First-principles data

CuO(112) in P4$_2$/mmc, No. 131, CuO termination above CuO, from the bulk band edges
functional: DFT-r2SCAN
E$_{vac}$ − E$_{VBM}$: 5.14 eV
experiment: CuO (C2/c): ionisation energy 5.3 eV

Sr$_3$Se$_2$S(001) in Immm, No. 71, a half-occupied layer of SrS termination above Sr
functional: r2SCAN+rVV10
Δz of surface Sr (positive away from the slab center): -0.19 Å
Δz of surface S (positive away from the slab center): -0.12 Å

Ba$_2$BiInSe$_5$ in Cmc2$_1$, No. 36, substitutional La on the Ba site, Wyckoff site 4a, (x, y, z) = (0, 0.11, 0), atomic chemical potentials minimizing the defect formation energy
functional: r2SCAN+rVV10 with HSE06 band edges
energy of defect formation with the Fermi level at the gap centre: -0.19 eV

monoclinic HfO$_2$ in P2$_1$/c, No. 14, W-O pair (W$_{\mathrm{Hf}}$–O$_{\mathrm{i}}$)
functional: DFT-HSE06
remark: the host may rearrange around W_Hf–O_i(-3)
pair binding energy (W$_{\mathrm{Hf}}$′ + O$_{\mathrm{i}}$′′ ⇌ (W$_{\mathrm{Hf}}$–O$_{\mathrm{i}}$)′′′, positive if bound): 0.01 eV

LaTa$_3$O$_9$ in Pnma, No. 62, substitutional Zr on the La site
functional: r2SCAN with HSE06 band edges
remark: further charges may be stable
number of unpaired electrons in the +1 charge state: 0.00
number of unpaired electrons in the 0 charge state: 1

α-quartz GeO$_2$ in P3$_1$21, No. 152, Hf-vacancy pair (Hf$_{\mathrm{Ge}}$–Va$_{\mathrm{Ge}}$)
functional: PBE0
remark: Hf_Ge–v_Ge(-4) may not be converged; v_Ge(-4) may not be converged; v_Ge can rearrange into a lower defect
pair binding energy (Hf$_{\mathrm{Ge}}^{×}$ + Va$_{\mathrm{Ge}}$′′′′ ⇌ (Hf$_{\mathrm{Ge}}$–Va$_{\mathrm{Ge}}$)′′′′, positive if bound): 1.47 eV

La$_3$GaO$_6$ in Cmc2$_1$, No. 36, substitutional Dy on the La site, 8b position, fractional coordinates 0.19, 0.39, 0.04, optimal growth conditions for forming the defect
functional: r2SCAN with HSE06 band edges
remark: further charges may be stable
energy of defect formation with the Fermi level at the gap centre: 0.37 eV

CsAuCl4 in C2/c, (001) surface, ending in half a plane of Cs over Cl
functional: r2SCAN+rVV10
specific surface energy: 0.24 J/m²